First-principles data

PBEsol ΔSCF on r2SCAN+rVV10 geometries predicts that a surface Zn atom (bonded to 2 O, and to Ru of the adsorbate; 0.9 Å below the adsorbate-free surface's top heavy atom) beside intact adsorbed Ru(EtCp)2 on clean a-InGaZnO₄ slab (adsorbate coverage of 0.86 per nm²) (remark: its lab check passed, but had no case like this; one small patch, and a learned potential made the glass; a bond of the surface opens) has a core-level Zn 2p3/2 binding-energy shift (relative to the substrate's own line) of 0.46 eV.